compound  space group  system  experiment  method  remark  result
ordered ZnS0.5Te0.5  R3m  -  ZnS0.5Te0.5 (alloy): band gap = 2.36 eV  DD-r2SCANH  -  calculated width of the largest electronic gap close to EF 1.609 eV; calculated occupied-unoccupied gap 1.609 eV
PuOF  P4/nmm  -  -  DFT-PBEsol  -  modulus of rigidity (Hill average) 46.18 GPa; Hill Young's modulus EH 124.0 GPa; c11 185.6 GPa; c12 123.5 GPa; c13 88.63 GPa; c33 209.6 GPa
La2GeI2  R-3m  As at the Ge position (As(Ge)), sublattice concentration 1/7  -  vdW-DF  doubtful  total magnetization of the cell 0.126 μ_B; max. atomic spin moment ms 0.008 μ_B
K2MgH4Cr2O10  P-1  Se at the O position (Se(O)) (site 2 of 5), sublattice concentration 1/20  -  DFT-HSE06  -  calculated width of the largest electronic gap close to EF 2.855 eV; calculated occupied-unoccupied gap 2.855 eV
InRhBr6  C2  -  -  sX-LDA  -  me* 1.80 m_e
HfPdGe  P63mc  -  -  DFT-r2SCAN  -  unit-cell parameter a 4.269 angstrom; lattice parameter c 6.629 angstrom
Sc2AgGa  P4/mmm  (110) surface, 9.3 Å film  -  DFT-r2SCAN  -  average nearest-neighbor distance 2.847 angstrom; z_max − z_min of the slab's atomic positions 7.411 angstrom; minimum interatomic distance 2.780 angstrom
BaSr2TeS2  Cc  -  -  GAM  doubtful  me* 0.46 m_e
BeCdGe2As4  I-4  Bi at the Cd position (Bi(Cd)), sublattice concentration 1/5  -  DFT-HSE06  doubtful  calculated width of the largest electronic gap close to EF 0.336 eV
Zr2N2O(110) surface  C2/m  d_slab = 11.7 Å  -  vdW-DF2  doubtful: it includes the strain energy of another functional's geometry  surface energy 1.8 J/m2
K4H3F(100) surface  I4/mmm  d_slab = 5.5 Å  -  DFT-PBEsol  -  ionization energy 3.7 eV
CaFeSbO5  C2/c  neutral interstitial Xe atom (Xe(i)), 32-atom supercell, referenced to the pure elements  -  DFT-PBEsol  -  defect formation energy 4.5 eV
ZrRu2Sn  Fm-3m  Al at the Sn position (Al(Sn)), sublattice concentration 1/8  -  OFR2  -  density of states N(E) averaged over approximately EF ± 0.4 eV 0.308 states/eV per atom
HfPd3Te7Se  P3m1  Pt at the Pd position (Pt(Pd)) (site 3 of 3), sublattice concentration 1/9  -  DFT-r2SCAN  -  density of states N(E) averaged over approximately EF ± 0.4 eV 0.406 states/eV per atom
Sc2CoGa  Fm-3m  neutral vacancy on the Co sublattice (V(Co)), 32-atom supercell, referenced to the pure elements  -  r2SCAN+rVV10  not the ground state  defect formation energy 1.0 eV
Ge5S2Se2Te  R3m  (11-20) surface, 5.9 Å film  -  DFT (LDA)  -  ionization energy 5.2 eV
K2NaBi  P63/mmc  -  -  DFT-PBEsol  -  softest optical mode frequency at q = 0 (negative if unstable) 31.78 cm⁻¹
Mn2Fe5Al(100) surface  I4/mmm  d_slab = 3.9 Å  -  DFT-PBEsol  doubtful  workfunction 4.8 eV
PtAg3  Pm-3m  (311) surface, 7.3 Å film  -  DFT-HSE06  -  workfunction 4.5 eV
ordered Sn2HgSe1.5Te1.5  Pm  -  -  DFT-PBEsol  -  volume 30 Å³/atom
TaNiB(001) surface  Cmcm  d_slab = 4.6 Å  -  DFT-PBEsol  doubtful  density of states N(E) averaged over approximately EF ± 0.2 eV 0.859 states/eV per atom
Pt7Cu  Fm-3m  Pb at the Pt position (Pb(Pt)) (next to 2 Cu and 10 Pt), x_Pb = 1.79%  -  DFT-r2SCAN  -  unit-cell parameter a 7.826 angstrom; mean dopant-site bond length (CN = 12) 2.807 angstrom; per-atom volume change ΔV/V0 0.720 %
HfTiNbN3  P3m1  -  -  DFT-PBEsol  -  density of states N(E) averaged over approximately EF ± 0.2 eV 0.379 states/eV per atom; modulus of rigidity (Hill average) 173.8 GPa; Hill Young's modulus EH 436.4 GPa; c11 509.3 GPa; c12 157.1 GPa; c13 218.5 GPa
SnPbSi4CGe5  R3  -  -  SG4  -  density of states N(E) averaged over approximately EF ± 0.4 eV 0.201 states/eV per atom